formula  system  theory  remark  result
amorphous In-Zn-O with In:Zn = 5:1  O atom (neighbours Zn at 1.92 Å (which has 4 O), In at 2.04 Å (4 O), In at 2.04 Å (5 O); 2.53 Å from the defect) at interstitial H (charge -1; as H on metal; nearest metals In at 1.9 Å, In at 2.0 Å, In at 2.9 Å, Zn at 3.1 Å and Zn at 3.4 Å)  HSE06 on r2SCAN geometries  such values missed their lab check; a learned potential made the glass; usually not the lowest form at this charge  C_Q(¹⁷O) 5.13 MHz; asymmetry parameter η of the electric field gradient tensor 0.33
a-In–Ga–Zn–O with cation ratio In:Ga:Zn = 1:4:1  O atom (bonded to 2 Ga and 1 Zn; 2.89 Å from the defect) at an O vacancy holding one H (charge -1; as H on metal; the missing O was bonded to 1 In, 1 Ga and 2 Zn; nearest metals Zn at 1.9 Å, Zn at 2.0 Å, Ga at 2.2 Å, In at 2.2 Å and Ga at 3.4 Å)  HSE06 on r2SCAN geometries  such values missed their lab check; a learned potential made the glass; metals trap two of the electrons, and in HSE06 such forms are almost never as stable as charge +1; includes a lasting rearrangement of the glass  C_Q(¹⁷O) 4.07 MHz